{"compound": "CsNCO", "space_group": "R3m", "method": "HSE06 hybrid DFT", "ρ [g/cc]": 2.628, "average nearest-neighbor distance ⟨dNN⟩ [Å]": 1.690, "unit-cell parameter a [Å]": 4.777, "lattice parameter c [Å]": 16.78, "average distance from the Cs site to its 6 nearest neighbors [Å]": 3.186}
{"compound": "ZnZr3", "space_group": "P-6m2", "method": "r2SCAN meta-GGA", "electronic density of states near the Fermi level (within about 0.2 eV) [states/eV per atom]": 0.981, "mean Fermi speed [10⁵ m/s]": 3.234, "orientationally averaged unscreened plasma frequency [eV]": 4.116, "free-carrier plasma energy in the ab plane [eV]": 4.410, "unscreened plasma frequency along c [eV]": 3.454, "direction-averaged ρλ [10⁻¹⁶ Ω m²]": 11.48}
{"compound": "CsCl-type KH", "system": "(001) in-plane biaxial strain of +2.4%", "method": "PBE0", "strain energy [meV per atom]": 3.525, "average in-plane stress (tensile positive) [GPa]": 1.144}
{"compound": "Pb2Sn2HgS5", "space_group": "Cm", "method": "HSE06 hybrid DFT", "computed electronic band gap [eV]": 1.03}